Calculated properties

| formula | system | functional | remark | average bond length for the stretching mode [Å] | Cartesian interatomic force constant along the bond [eV/Å²] | contribution of the assigned motion to the band [%] |
|---|---|---|---|---|---|---|
| amorphous SiO2 with 4.1 OH per nm² | band of the symmetric C-H stretch of CH3 bonded to C (mixed with the antisymmetric C-H stretch of CH2 bonded to C and N; one mode per cell) at the reacting site after the step (O)2Hf(NEtMe)2* + H2O → (O)2Hf(NEtMe)(OH)* + HNEtMe (earlier: Hf(NEtMe)4 binds at O-H and loses NEtMe as HNEtMe, then the grafted group loses NEtMe as HNEtMe to another O-H), 1.5 nm² cell | r²SCAN+rVV10 | one small patch, and a learned potential made the glass; the product may have lower forms | 1.093 | 29.8 | 59 |